LAK on r²SCAN geometries gives InAlP₂ (P-4m2) with 1.56% of the P sites occupied by Si (3.4×10²⁰ cm⁻³) (ordered alloy supercell, periodic charge-neutral doping, pristine r2SCAN lattice constants, SOC not included) (remark: not checked against measurements) a silicon character of the conduction band edge of 0.3 % and a CBM spin splitting (minority − majority) of 0.006 eV.